Computed values

Within HSE06, Zr substituting for Y in LaY2In9 in P4/mmm (1 in 4) is found to have a D(E) averaged from about 0.4 eV below to about 0.4 eV above E_F of 0.370 states/eV per atom. Within PBEsol, a neutral H interstitial in MoPd4 in I4/m (30-atom cell) is found to have a D(E) averaged from about 0.4 eV below to about 0.4 eV above E_F of 0.738 states/eV per atom. Within PBEsol, TiCo5 in Cm, #8 is found to have a D(E) averaged from about 0.4 eV below to about 0.4 eV above E_F of 1.149 states/eV per atom, a spin polarization near the Fermi level of -24.27 % and a max. atomic spin moment m_s of 1.271 Bohr magnetons. A neutral W vacancy (next to 3 Ag and 9 Al) in W2AgCuAl8 in P312 (36-atom cell) was studied in r²SCAN+SOC, where its D(E) averaged from about 0.4 eV below to about 0.4 eV above E_F equals 0.420 states/eV per atom. Within r²SCAN+SOC, MoBr2Cl2 in C2/m is found to have a D(E) averaged from about 0.4 eV below to about 0.4 eV above E_F of 0.330 states/eV per atom, a max. atomic spin moment m_s of 0.845 Bohr magnetons and a maximum absolute local orbital moment of 0.024 Bohr magnetons. Within rev-vdW-DF2, a Ta_Cu center in L21 TiCu2Al (1 of 16 replaced) is found to have a D(E) averaged from about 0.4 eV below to about 0.4 eV above E_F of 0.505 states/eV per atom. Within r²SCAN+rVV10+SOC, a Hf_Zr center in Zr3FeAl3Si2 in P-62m, #189 (16.7% Hf doping) is found to have a D(E) averaged from about 0.4 eV below to about 0.4 eV above E_F of 0.567 states/eV per atom. Within r²SCAN+rVV10, a neutral V_Ga center (5-fold site) in La2Pd4Ga3Si in C222, #21 (30-atom simulation cell) is found to have a D(E) averaged from about 0.4 eV below to about 0.4 eV above E_F of 0.511 states/eV per atom. Within LAK, HfTi2PtAu2Al3 in Amm2, #38 is found to have a D(E) averaged from about 0.4 eV below to about 0.4 eV above E_F of 0.425 states/eV per atom. Zr2RuGa8 in P4/mmm, #123 was studied in PBEsol, where its D(E) averaged from about 0.4 eV below to about 0.4 eV above E_F equals 0.373 states/eV per atom. Sb substituting for Bi in NiPtBi2O8 in P2/m (1 in 4) was studied in r2SCAN, where its D(E) averaged from about 0.4 eV below to about 0.4 eV above E_F equals 0.170 states/eV per atom, its spin polarization near the Fermi level equals -16.80 %, its M_tot per cell equals 3.968 Bohr magnetons and its max. atomic spin moment m_s equals 1.630 Bohr magnetons. MoVSe4 in P-3m1, #164 was studied in rVV10, where its D(E) averaged from about 0.4 eV below to about 0.4 eV above E_F equals 0.251 states/eV per atom, its spin polarization near the Fermi level equals -28.64 % and its max. atomic spin moment m_s equals 0.930 Bohr magnetons. Within r2SCAN, CaPd3Bi in Imma, #74 is found to have a D(E) averaged from about 0.4 eV below to about 0.4 eV above E_F of 0.429 states/eV per atom. Within HSE12, NbMo2N3 in P6_322, #182 is found to have a D(E) averaged from about 0.4 eV below to about 0.4 eV above E_F of 0.354 states/eV per atom. Sn3Ge2S2Se8 in P-3m1 was studied in rVV10, where its D(E) averaged from about 0.4 eV below to about 0.4 eV above E_F equals 0.300 states/eV per atom. Within LDA, a Sn_As center (next to 6 In) in In5AlAs3Sb3 in Amm2, #38 (1 of 12 replaced) is found to have a D(E) averaged from about 0.4 eV below to about 0.4 eV above E_F of 0.370 states/eV per atom. Within SCAN+rVV10, a Pt_Ir center (next to 6 Hf, 4 Ir and 2 Mg) in MgHf5Ir6 in C2/m, #12 (1 of 12 replaced) is found to have a D(E) averaged from about 0.4 eV below to about 0.4 eV above E_F of 0.480 states/eV per atom. Within r²SCAN+SOC, Zr6AuBi2 in P31m, #157 is found to have a D(E) averaged from about 0.4 eV below to about 0.4 eV above E_F of 0.660 states/eV per atom. Within LDA+U, V3Cr5 in P4/mmm is found to have a D(E) averaged from about 0.4 eV below to about 0.4 eV above E_F of 0.724 states/eV per atom. Sc5SbBi4 in Immm, #71 was studied in OFR2, where its D(E) averaged from about 0.4 eV below to about 0.4 eV above E_F equals 0.196 states/eV per atom. Within r2SCAN, a Mn_Mo center (site 6 of 7) in Nb3Mo13 in Amm2, #38 (1 of 26 replaced) is found to have a D(E) averaged from about 0.4 eV below to about 0.4 eV above E_F of 0.549 states/eV per atom. Within LDA, S substituting for As (site 1 of 2) in Ga3NPAs in Cm (1 in 6) is found to have a D(E) averaged from about 0.4 eV below to about 0.4 eV above E_F of 0.093 states/eV per atom. YRuIrSi2 in I-4m2 was studied in optB86b-vdW, where its D(E) averaged from about 0.4 eV below to about 0.4 eV above E_F equals 0.347 states/eV per atom. RuNiCu2Al4 in Amm2 was studied in vdW-DF3-opt2, where its D(E) averaged from about 0.4 eV below to about 0.4 eV above E_F equals 0.318 states/eV per atom. Ti5Si3 in P6_3/mcm, #193 was studied in HSE06, where its D(E) averaged from about 0.4 eV below to about 0.4 eV above E_F equals 0.395 states/eV per atom. Ca2Mg3ZnIn in P-1, #2 was studied in HSE06, where its D(E) averaged from about 0.4 eV below to about 0.4 eV above E_F equals 0.424 states/eV per atom and its ΔE_mix vs. C2/m Ca2Mg3Zn2 and C2/m Ca2Mg3In2 equals 1.601 meV atom⁻¹. Pb substituting for Bi in MgIn8Bi6 in R-3 (1 in 12) was studied in r2SCAN, where its D(E) averaged from about 0.4 eV below to about 0.4 eV above E_F equals 0.375 states/eV per atom. A Ni_Co center in U2Co3Si in P6_3/mmc, #194 (16.7% Ni doping) was studied in r2SCAN, where its D(E) averaged from about 0.4 eV below to about 0.4 eV above E_F equals 0.937 states/eV per atom and its spin polarization near the Fermi level equals 19.48 %. Within r2SCAN, an Y_La center in MgLa2 in I4/mmm, #139 (1 of 18 replaced) is found to have a D(E) averaged from about 0.4 eV below to about 0.4 eV above E_F of 1.159 states/eV per atom. A neutral Mn interstitial in LaMn4Al8 in I4/mmm (26-atom cell) was studied in r2SCAN (remark: not the ground state), where its D(E) averaged from about 0.4 eV below to about 0.4 eV above E_F equals 0.533 states/eV per atom, its spin polarization near the Fermi level equals -38.96 %, its M_tot per cell equals 24.62 Bohr magnetons and its max. atomic spin moment m_s equals 3.190 Bohr magnetons. Within r2SCAN, a Cu_Ni center (5-fold site) in TiNi2Si3 in I4/mmm, #139 (1 of 16 replaced) is found to have a D(E) averaged from about 0.4 eV below to about 0.4 eV above E_F of 0.431 states/eV per atom. Within HSE06, NbPd3Zn2 in P4/mmm, #123 is found to have a D(E) averaged from about 0.4 eV below to about 0.4 eV above E_F of 0.334 states/eV per atom.